First-principles data

YNiIn in P31m / r²SCAN+SOC / density of states within about 0.4 eV of the Fermi level: 0.683 states/eV per atom
Cu2Ba3O5 in Immm / r2SCAN meta-GGA / energy of formation: -2.0 eV per atom